Computed values

## Ru(0001), with a quarter layer of O in hcp hollows (2×2), Cl atom (bonded to 3 Ru of the surface) of reacted SOCl2 (split into OS (on Ru) and 2 × Cl (on Ru)), coverage 0.99 per nm²
PBEsol ΔSCF on r2SCAN+rVV10 geometries results
remark: not checked against measurements; other products may be lower
Cl 2p3/2 core-electron binding energy shift (ΔCEBE) relative to Cl bound to S in an isolated SOCl2 molecule once the adsorbate-free substrate's work function is added: -2.55 eV

## clean RuAl(110) surface, Cl atom (bonded to W, and to Al and Ru of the surface) of intact adsorbed WOCl4, coverage 1.00 per nm²
r2SCAN ΔSCF on r2SCAN+rVV10 geometries results
remark: not checked against measurements; at best metastable, as a reacted form is lower
Cl 2p3/2 core-electron binding energy shift (ΔCEBE) relative to Cl bound to W in an isolated WOCl4 molecule once the adsorbate-free substrate's work function is added: -2.75 eV
initial-state contribution to the Cl 2p3/2 core-level shift relative to Cl bonded to W in gas-phase WOCl4, with the work function of the adsorbate-free surface added: -0.27 eV
Cl 2p3/2 BE shift due to final-state effects, referenced to Cl bound to W in WOCl4 vapor (WF of the adsorbate-free surface added to the BE): -2.48 eV

## uncovered (111) face of copper, Cl atom (bonded to Mo, and to Cu of the surface) of intact adsorbed MoO2Cl2, coverage 1.14 per nm²
RPBE ΔSCF on r2SCAN+rVV10 geometries results
remark: not checked against measurements; partly dissociated, with a bond stretched by over 18%; at best metastable, as a reacted form is lower
Cl 2p3/2 core-electron binding energy shift (ΔCEBE) relative to Cl bound to Mo in an isolated MoO2Cl2 molecule once the adsorbate-free substrate's work function is added: -3.12 eV

## hydroxylated m-HfO2(-111) with terminal and bridging OH coverages of 2.3 and 2.3 nm⁻², Cl atom (bonded to Mo) of intact adsorbed MoO2Cl2, coverage 0.76 per nm²
r2SCAN ΔSCF on r2SCAN+rVV10 geometries results
remark: not checked against measurements
Cl 2p3/2 core-level shift with respect to Mo-bound Cl in gaseous MoO2Cl2: -2.51 eV
initial-state contribution to the Cl 2p3/2 core-level shift relative to Cl bonded to Mo in gas-phase MoO2Cl2: -1.24 eV
Cl 2p3/2 final-state shift (screening part only) vs. Mo-bonded Cl in MoO2Cl2(g): -1.27 eV

## clean AlN(10-10) surface, Cl atom (bonded to Al of the surface) of reacted MoO2Cl2 (split into ClMoO2 (on Al and N) and Cl (on Al)), coverage 1.08 per nm²
HSE06 ΔSCF on r2SCAN+rVV10 geometries results
remark: not checked against measurements; other products may be lower
Cl 2p3/2 core-level shift with respect to Mo-bound Cl in gaseous MoO2Cl2: -3.88 eV

## hydroxylated α-Al2O3(0001) slab carrying 15.3 bridging OH groups per square nanometer of surface, Cl atom (in Cl2P; bonded to P; accepting an H bond from O; one of 2 alike) of reacted PCl3 (split into Cl2P (on O) and HCl (with H from the slab, with no bond to the surface)), coverage 0.73 per nm²
HSE06 ΔSCF on r2SCAN+rVV10 geometries results
remark: not checked against measurements; other products may be lower
Cl 2p3/2 core-level shift with respect to P-bound Cl in gaseous PCl3: -2.84 eV

## amorphous SiO2 with 4.1 OH per nm², Cl atom (in Cl5Si2; bonded to Si; one of 5 alike) of the adsorbed product of the step O-H* + Si2Cl6 → O-Si(SiCl3)Cl2* + HCl (SiCl3 = trichlorosilyl), coverage 0.69 per nm²
r2SCAN ΔSCF on r2SCAN+rVV10 geometries results
remark: not checked against measurements; one small patch, and a learned potential made the glass; the surface is metastable, as it has a lower form; the product may have lower forms
Cl 2p3/2 core-level shift with respect to Si-bound Cl in gaseous Si2Cl6: -0.61 eV
initial-state contribution to the Cl 2p3/2 core-level shift relative to Cl bonded to Si in gas-phase Si2Cl6: 0.01 eV
Cl 2p3/2 final-state shift (screening part only) vs. Si-bonded Cl in Si2Cl6(g): -0.62 eV

## bare Mo(110), Cl atom (bonded to 3 Mo of the surface; one of 2 alike) of reacted SiCl2 (split into Si (on Mo) and 2 × Cl (on Mo)), coverage 0.89 per nm²
PBEsol ΔSCF on r2SCAN+rVV10 geometries results
remark: not checked against measurements; other products may be lower
Cl 2p3/2 core-electron binding energy shift (ΔCEBE) relative to Cl bound to Si in an isolated SiCl2 molecule once the adsorbate-free substrate's work function is added: -2.02 eV

## Ir(111), with a quarter layer of O in fcc hollows (2×2), Cl atom (bonded to W; Cl-W 2.31 Å) of intact adsorbed WCl5, coverage 0.98 per nm²
r2SCAN ΔSCF on r2SCAN+rVV10 geometries results
remark: not checked against measurements; a bond of the surface opens
Cl 2p3/2 core-electron binding energy shift (ΔCEBE) relative to Cl bound to H in an isolated HCl molecule once the adsorbate-free substrate's work function is added: -3.89 eV
initial-state contribution to the Cl 2p3/2 core-level shift relative to Cl bonded to H in gas-phase HCl, with the work function of the adsorbate-free surface added: -0.01 eV
Cl 2p3/2 BE shift due to final-state effects, referenced to Cl bound to H in HCl vapor (WF of the adsorbate-free surface added to the BE): -3.88 eV

## Si(100)-(2×1) with two H atoms per dimer, one at each end, Cl atom (bonded to Al; one of 3 alike) of intact adsorbed AlCl3, coverage 0.85 per nm²
PBEsol ΔSCF on r2SCAN+rVV10 geometries results
remark: not checked against measurements
Cl 2p3/2 core-level shift with respect to Al-bound Cl in gaseous AlCl3: -2.55 eV

## bare, distorted (100) surface of cubic TaN, Cl atom (bonded to Si, and to Ta of the surface) of intact adsorbed SiMe3Cl, coverage 0.65 per nm²
RPBE ΔSCF on r2SCAN+rVV10 geometries results
remark: not checked against measurements; the thin slab distorts; the surface is metastable, as it has a lower form; the slab is probably too thin, so it may be 0.4 eV off; at best metastable, as a reacted form is lower; the hole is probably overscreened in this small cell
core-level Cl 2p3/2 binding-energy shift (relative to Cl bonded to Si in gaseous SiMe3Cl, after adding the adsorbate-free surface's work function): -0.88 eV

## clean TiN(100) surface, Cl atom (bonded to Si, and to Ti of the surface; Cl-Si 2.24 Å, Cl-surface Ti 2.62 Å; one of 2 alike) of intact adsorbed Si2Cl6, coverage 0.86 per nm²
PBEsol ΔSCF on r2SCAN+rVV10 geometries results
remark: not checked against measurements; partly dissociated, with a bond stretched by over 18%
Cl 2p3/2 core-electron binding energy shift (ΔCEBE) relative to Cl bound to Si in an isolated Si2Cl6 molecule once the adsorbate-free substrate's work function is added: -4.17 eV

## bare m-ZrO2(-111) surface, Cl atom (bonded to 2 Zr of the surface) of reacted SiMe3Cl (split into C3H9Si (on O) and Cl (on Zr)), coverage 0.75 per nm²
PBEsol ΔSCF on r2SCAN+rVV10 geometries results
remark: not checked against measurements; other products may be lower
shift in chlorine 2p3/2 binding energy from that of chlorine bonded to silicon in trimethylchlorosilane (TMCS) vapor: -2.11 eV

## bare, unpassivated NiSi(010) (space group No. 62, Pnma setting, b shortest), Cl atom (bonded to Si, and to Ni of the surface; one of 2 alike) of intact adsorbed SiMeCl3, coverage 0.89 per nm²
PBEsol ΔSCF on r2SCAN+rVV10 geometries results
remark: not checked against measurements; the thin slab distorts; the surface is metastable, as it has a lower form; at best metastable, as a reacted form is lower
core-level Cl 2p3/2 binding-energy shift (relative to Cl bonded to Si in gaseous SiMeCl3, after adding the adsorbate-free surface's work function): -3.03 eV

## bare amorphous InGaZnO4, Cl atom (bonded to Zn, and to Zn of the surface) of intact adsorbed ZnCl2, coverage 0.86 per nm²
HSE06 ΔSCF on r2SCAN+rVV10 geometries results
remark: not checked against measurements; one small patch, and a learned potential made the glass
Cl 2p3/2 core-level shift with respect to Zn-bound Cl in gaseous ZnCl2: -0.89 eV

## bare β-Si3N4(0001), Cl atom (bonded to Si of the surface; Cl-surface Si 2.05 Å) of the adsorbed product of the step HfCl3* → HfCl2* + Cl* (earlier: HfCl4 dissociates at its bond to Cl), coverage 0.67 per nm²
HSE06 ΔSCF on r2SCAN+rVV10 geometries results
remark: not checked against measurements; the surface is metastable, as it has a lower form; the product may have lower forms
Cl 2p3/2 core-level shift with respect to Hf-bound Cl in gaseous HfCl4: -2.30 eV